Computed values

When YSbOS$_2$ in P4/nmm, #129 is calculated with rMS-RPBEl (remark: doubtful: it includes the strain energy of another functional's geometry), the formation enthalpy is -1.61 eV atom⁻¹.
We ran HSE06 on CuIn4AlTe8 in P-42m and found that its formation enthalpy is -0.46 eV atom⁻¹.
We ran PET-MAD-S 1.6+D3(BJ) (machine-learned potential) on K$_2$SeI$_4$ in I4/mmm, #139 and found that its formation enthalpy is -1.18 eV atom⁻¹.
When BeSr$_2$As$_2$ in Cmc2$_1$, #36 is calculated with r2SCAN, the formation enthalpy is -1.08 eV atom⁻¹.